Crystal & Case & Theory & Remark & Stable charge with the Fermi level at the VBM of amorphous Al2O3 [e] & Stable charge with the Fermi level at the CBM of amorphous Al2O3 [e] \\
\hline
O vacancy near the amorphous Al2O3/amorphous SiO2 interface & d = 2.1 Å from interface 2 into a-Al2O3, local coordination 3 × Al & TASK & one site in one model; shallow levels aren't counted; includes a wider rearrangement of the stack; a lower structure may be missing & 2 & -2 \\